Crystal & Symmetry & System & Functional & Remark & Result \\
\hline
Ru (ruthenium) & #194 & S diffusing interstitially, easiest diffusion direction, lying in (001) & RPBE + harmonic transition-state theory on rescaled r2SCAN geometries and vibrations & not checked against measurements; the small cell strains the interstitial, raising its energy; the small cell strains the saddle, raising its energy; most of the impurity would be trapped at vacancies, so a measured diffusivity would be lower & log10 of the diffusion coefficient in m²/s at 100 °C -18.0; log10 of the diffusion coefficient in m²/s at 400 °C -12.7; log10 of the diffusion coefficient in m²/s at 800 °C -10.3; activation energy for diffusion from the Arrhenius slope at 400 °C 0.88 eV; log10 of the diffusion pre-exponential factor D$_{0}$ (m²/s) at 400 °C -6.2 \\
MoN & Pnma & C migration by the interstitial mechanism, at rest C takes a site of N and pushes that atom out, in the slowest direction, along [100] & r2SCAN + harmonic transition-state theory & not checked against measurements; a lower path may have been missed; most of the impurity would be trapped at vacancies, so a measured diffusivity would be lower; reaching this path from the most stable site may cost more & log10 of the diffusion coefficient in m²/s at 100 °C -56.2; log10 of the diffusion coefficient in m²/s at 400 °C -33.9; log10 of the diffusion coefficient in m²/s at 800 °C -23.6; activation energy for diffusion from the Arrhenius slope at 400 °C 3.70 eV; log10 of the diffusion pre-exponential factor D$_{0}$ (m²/s) at 400 °C -6.2 \\
TiSi (titanium monosilicide) & #62 & P diffusing interstitially, slowest axis ∥ [001] & PBEsol + harmonic transition-state theory on rescaled r2SCAN geometries and vibrations & not checked against measurements; most of the impurity would be trapped at vacancies, so a measured diffusivity would be lower & log10 of the diffusion coefficient in m²/s at 100 °C -36.5; log10 of the diffusion coefficient in m²/s at 400 °C -23.0; log10 of the diffusion coefficient in m²/s at 800 °C -16.7; activation energy for diffusion from the Arrhenius slope at 400 °C 2.24 eV; log10 of the diffusion pre-exponential factor D$_{0}$ (m²/s) at 400 °C -6.2 \\
an extra C atom in amorphous W2N & - & mean over cells, no tunneling & PBEsol + harmonic transition-state theory on rescaled r2SCAN geometries and vibrations & not checked against measurements; the glass itself settled at a site, which makes this unsure; a most stable site has a host atom moved to another place, and a lower one may have been missed; for H in metallic glasses such barriers are mostly above the measured ones; a learned potential made the glass; may be off by several orders of magnitude & log₁₀ D (D in m²/s) at 25 °C -57.6; log₁₀ D (D in m²/s) at 100 °C -47.3; log₁₀ D (D in m²/s) at 400 °C -29.1 \\